Calculated properties

Compound; Space group; Case; Theory; Result
Pd2PtV3; P4/mmm, No. 123; -; DFT-PBEsol; bulk modulus K 237 GPa
AlCoNi2; P4/mmm, No. 123; -; WC; magnetic moment per atom 0.44 μ_B/atom
As2GeO8Pb; C2/m, No. 12; on the lattice of BaGeAs2O8; DFT-HSE06; theoretical energy gap 4.85 eV
ClF4NO; I4cm, No. 108; at 1 GPa; HSE06+D3; theoretical energy gap 3.74 eV